At the r2SCAN meta-GGA level, BaZnIn4(110) (space group Cmcm) (13.5 Å thick film) shows a surface formation energy of 0.54 J/m^2. According to r2SCAN meta-GGA, ScPd4Au3(100) (space group I4/mmm) (10.2 Å thick film) has a surface formation energy of 1.45 J/m^2. According to DFT (PBEsol), the (11-20) surface of Co3Ni (space group R-3m) (3.7 Å film) has a surface formation energy of 2.87 J/m^2. At the DFT (PBEsol) level, Mo2C(10-10) (space group P-31m) (4.5 Å thick film) shows a surface formation energy of 3.43 J/m^2. According to HISS, Pd2Cu(110) (space group I4/mmm) (9.6 Å thick film) (remark: doubtful: it includes the strain energy of another functional's geometry) has a surface formation energy of 1.55 J/m^2. According to DFT (PBEsol), hcp Sn(10-11) (space group P6_3/mmc) (10.2 Å thick film) has a surface formation energy of 0.46 J/m^2. Experiment gives Sn (I41/amd) a mean surface energy of 0.685 J/m² (in Sn vapour, wire stretching). At the vdW-DF-cx level, the (100) surface of MgLaRhSi2 (space group I-4m2) (10.3 Å film) (remark: doubtful: it includes the strain energy of another functional's geometry) shows a surface formation energy of 1.72 J/m^2. According to r²SCAN+D3(BJ), the (001) surface of InGaAl2O6 (space group C2/c) (5.2 Å film) has a surface formation energy of 1.35 J/m^2. According to DFT-LDA, the (100) surface of SrZn2AlSi (space group I4mm) (8.5 Å film) (remark: doubtful: it includes the strain energy of another functional's geometry) has a surface formation energy of 1.28 J/m^2. At the r²SCAN+SOC level, AgCu2Zn3(110) (space group P4/mmm) (8.0 Å thick film) shows a surface formation energy of 1.32 J/m^2. At the HSE06 hybrid DFT level, In5AlAs3Sb3(110) (space group Amm2) (8.2 Å thick film) (remark: doubtful: it includes the strain energy of another functional's geometry) shows a surface formation energy of 0.31 J/m^2. According to DFT (PBEsol), InSn3(100) (space group I4/mmm) (9.3 Å thick film) has a surface formation energy of 0.45 J/m^2. According to revTPSS, CaSb(10-10) (space group P6_3/mmc) (8.2 Å thick film) (remark: doubtful: it includes the strain energy of another functional's geometry) has a surface formation energy of 0.47 J/m^2. At the r²SCAN+SOC level, ScZrTe(101) (space group P4/nmm) (10.9 Å thick film) (remark: doubtful: it includes the strain energy of another functional's geometry) shows a surface formation energy of 1.50 J/m^2. According to SevenNet-l3i5 (machine-learned potential), Sc2SbS(11-20) (space group R-3m) (9.5 Å thick film) has a surface formation energy of 0.90 J/m^2. At the r2SCAN meta-GGA level, InGeGaTe3(11-20) (space group P3m1) (4.2 Å thick film) (remark: doubtful: it includes the strain energy of another functional's geometry) shows a surface formation energy of 0.08 J/m^2. At the r²SCAN+SOC level, Si3CSn2(010) (space group Cm) (5.8 Å thick film) shows a surface formation energy of 1.13 J/m^2. According to OFR2, PdAuBi4(010) (space group P2_1/c) (13.6 Å thick film) (remark: doubtful: it includes the strain energy of another functional's geometry) has a surface formation energy of 0.42 J/m^2. According to HSE06 hybrid DFT, LaPtPdIn(10-10) (space group P6_3mc) (8.0 Å thick film) (remark: doubtful: it includes the strain energy of another functional's geometry) has a surface formation energy of 1.35 J/m^2. At the DFT (PBEsol) level, TaGeSb(100) (space group P4/nmm) (11.1 Å thick film) shows a surface formation energy of 1.64 J/m^2. According to MS-B86bl, RbNdO2(11-20) (space group R-3m) (3.6 Å thick film) has a surface formation energy of 0.44 J/m^2. At the r2SCAN meta-GGA level, MgLaZn(10-10) (space group P-62m) (12.7 Å thick film) shows a surface formation energy of 1.05 J/m^2. According to HSE06 hybrid DFT, HgZn4S2Te3(010) (space group Cm) (8.3 Å thick film) has a surface formation energy of 0.20 J/m^2. At the HSE06 hybrid DFT level, the (010) surface of Hf6CN5 (space group Cmmm) (13.6 Å film) (remark: doubtful: it includes the strain energy of another functional's geometry) shows a surface formation energy of 1.44 J/m^2.